KLi<sub>2</sub>Bi [Pmmn, orthorhombic] was studied in r2SCAN+rVV10 shifted to the HSE06 gap, where its refractive index at 589 nm (along a) equals 3.20, its refractive index at 589 nm (along b) equals 3.21 and its refractive index at 589 nm (along c) equals 3.56.
Within r²SCAN, Ti4TaRh5 [P4/mmm] is found to have a reflectance (450 nm) of 50 %, a reflectance (550 nm) of 53 %, a reflectance (633 nm) of 55 % and a reflectance (650 nm) of 55 %.